LiCa3FeO6 (R-3c) by DFT (r2SCAN) → maximum local moment m_max 2.38 μB, net magnetization 0.00 T, FM stabilisation energy against the most favourable competing order -10 meV per magnetic atom
MoCoSi (Pnma) by DFT (r2SCAN) → maximum local moment m_max 0.66 μB, net magnetization 0.28 T, Fermi-level spin polarization magnitude 34 %, FM stabilisation energy against the most favourable competing order 7 meV per magnetic atom
Ba2Nd2Zn2H (I-4) by r²SCAN+rVV10 (remark: 4f moments left out; the magnetic order is undecided) → maximum local moment m_max 0.04 μB, net magnetization 0.05 T, Fermi-level spin polarization magnitude 2 %
Cr2Mo3O12 (C2/c) by r²SCAN+U → maximum local moment m_max 2.36 μB, net magnetization 0.00 T, FM stabilisation energy against the most favourable competing order -9 meV per magnetic atom
Ca7Ti6Al5 (P-4m2) by DFT (r2SCAN) (remark: the magnetic order is undecided) → maximum local moment m_max 0.30 μB, net magnetization 0.00 T, Fermi-level spin polarization magnitude 8 %
Pb8Cr7OsO32 (P1) by DFT (r2SCAN) (remark: the magnetic order is undecided) → maximum local moment m_max 0.64 μB, net magnetization 0.03 T, FM stabilisation energy against the most favourable competing order 0.0 meV per magnetic atom
BaRuO4 (I41/amd) by DFT (r2SCAN) → maximum local moment m_max 0.79 μB, net magnetization 0.00 T, FM stabilisation energy against the most favourable competing order -13 meV per magnetic atom
Fe-microcline (KFeSi3O8) by r²SCAN+U → maximum local moment m_max 3.84 μB, net magnetization 0.00 T, FM stabilisation energy against the most favourable competing order -6 meV per magnetic atom
AlTi3O8 (P2/m) by r²SCAN+U (remark: the magnetic order is undecided) → maximum local moment m_max 0.12 μB, net magnetization 0.05 T, Fermi-level spin polarization magnitude 41 %, FM stabilisation energy against the most favourable competing order 1 meV per magnetic atom
Sc3O (R-3m) by DFT (r2SCAN) (remark: the magnetic order is undecided) → maximum local moment m_max 0.44 μB, net magnetization 0.05 T, Fermi-level spin polarization magnitude 14 %, FM stabilisation energy against the most favourable competing order -2.7 meV per magnetic atom
V12O19 (P2) by DFT (r2SCAN) → maximum local moment m_max 1.46 μB, net magnetization 0.32 T, Fermi-level spin polarization magnitude 36 %, FM stabilisation energy against the most favourable competing order -5 meV per magnetic atom
Zr2Fe3Pd (R-3m) by DFT (r2SCAN) → maximum local moment m_max 2.63 μB, net magnetization 0.00 T, Fermi-level spin polarization magnitude 0.00 %, FM stabilisation energy against the most favourable competing order -54 meV per magnetic atom
Mn5Ga2B2 (Cmce) by DFT (r2SCAN) → maximum local moment m_max 2.79 μB, net magnetization 0.00 T, Fermi-level spin polarization magnitude 0.00 %, FM stabilisation energy against the most favourable competing order -69 meV per magnetic atom
K2TiCl4 (C2/c) by r²SCAN+U (remark: the magnetic order is undecided) → maximum local moment m_max 1.60 μB, net magnetization 0.00 T, FM stabilisation energy against the most favourable competing order 0.0 meV per magnetic atom
Ni2Mo3O12 (Pbcn) by r²SCAN+U → maximum local moment m_max 1.04 μB, net magnetization 0.00 T, FM stabilisation energy against the most favourable competing order -2 meV per magnetic atom
V2W3O12 (Cmm2) by DFT (r2SCAN) (remark: the magnetic order is undecided) → maximum local moment m_max 1.59 μB, net magnetization 0.00 T, Fermi-level spin polarization magnitude 0.00 %, FM stabilisation energy against the most favourable competing order -2 meV per magnetic atom